Computed values

* Ru₂IrAg (C2/m): LDA density of states N(E) averaged over approximately E_F ± 0.2 eV 1.327 states/eV per atom, ⟨v_F⟩ 3.017 10⁵ m/s
* ordered Cd₀.₂₅Hg₀.₂₅Zn₀.₅S (P3m1), -1% (0001) biaxial strain: HSE06@PBE computed min. direct gap 1.628 eV